Simulation summary

With r2SCAN, we obtain for orthorhombic Ti$_{15}$In$_{6}$Bi$_{2}$As (Fmmm) a mean distance from As to its 12 nearest neighbours of 2.850 Å.